{"compound": "alpha-Al2O3", "system": "pair made of aluminum-site germanium and oxygen-site carbon, charge state +1, total spin 1, approximate point group C1", "method": "PBEsol on HSE06 geometries", "total spin population on the Al atoms [electrons]": 0.17, "total spin population on the C atoms [electrons]": 1.34, "total spin population on the Ge atoms [electrons]": 0.01, "total spin population on the O atoms [electrons]": 0.48}
{"compound": "aluminum nitride (AlN)", "system": "pair made of aluminum-site zinc and aluminum-site calcium, net charge -1, electron spin 1/2, roughly Cs local symmetry", "method": "hybrid DFT (HSE06)", "total spin population on the Al atoms [electrons]": 0.00, "total spin population on the Ca atoms [electrons]": 0.04, "total spin population on the N atoms [electrons]": 0.94, "total spin population on the Zn atoms [electrons]": 0.01}